Within hybrid DFT (HSE06), the (100) surface of SrZn3 (space group C2/m) (15.2 Å film) (remark: doubtful: it includes the strain energy of another functional's geometry) is found to have a surface energy of 0.72 J/m².

Y4AgZn(110) surface (space group P4/mmm) (10.0 Å thick) was studied in rev-vdW-DF2 (remark: doubtful: it includes the strain energy of another functional's geometry), where its surface energy equals 1.05 J/m².

The (001) surface of Fe3Pt4Ni2 (space group C2/m) (7.6 Å film) was studied in hybrid DFT (HSE06) (remark: doubtful: it includes the strain energy of another functional's geometry), where its surface energy equals 1.96 J/m².

VSn2(0001) surface (space group P6_222) (4.9 Å thick) was studied in hybrid DFT (HSE06) (remark: doubtful: it includes the strain energy of another functional's geometry), where its surface energy equals 0.47 J/m².

CoSn(10-10) surface (space group P6_3/mmc) (13.3 Å thick) was studied in DFT (PBEsol), where its surface energy equals 1.43 J/m².

Y3Au2Ge4(010) surface (space group C2/m) (8.7 Å thick) was studied in DFT (PBEsol), where its surface energy equals 1.15 J/m².

WIrRh(010) surface (space group P2_1/m) (10.8 Å thick) was studied in mBEEF (remark: doubtful: it includes the strain energy of another functional's geometry), where its surface energy equals 2.70 J/m².

Within DFT-LDA, U2Co3Si(10-10) surface (space group P6_3/mmc) (13.1 Å thick) (remark: doubtful: it includes the strain energy of another functional's geometry) is found to have a surface energy of 2.70 J/m².

ScPd4As2(001) surface (space group P4_2/mnm) (8.0 Å thick) was studied in hybrid DFT (HSE06) (remark: doubtful: it includes the strain energy of another functional's geometry), where its surface energy equals 1.21 J/m².

Mg2Zn3SSe4(100) surface (space group Imm2) (8.0 Å thick) was studied in DFT (r2SCAN), where its surface energy equals 0.47 J/m².

Within DFT (r2SCAN), AgHS(110) surface (space group Ama2) (6.5 Å thick) is found to have a surface energy of 0.14 J/m².

SrH4N2(001) surface (space group I4_1/amd) (13.6 Å thick) was studied in PET-MAD-S 1.6 (machine-learned potential), where its surface energy equals 0.41 J/m².